DFT results

Task: estimate the DD-RSH-CAM result for Li_Si in c-Si.
Answer: distance between Li and its nearest neighbor Si in the +1 charge state 2.47 angstrom, magnitude of the Li displacement from its lattice site for defect charge +1 0.27 angstrom, distance between Li and its nearest neighbor Si in the 0 charge state 2.41 angstrom, magnitude of the Li displacement from its lattice site for defect charge 0 0.34 angstrom, distance between Li and its nearest neighbor Si in the -1 charge state 2.41 angstrom and magnitude of the Li displacement from its lattice site for defect charge -1 0.34 angstrom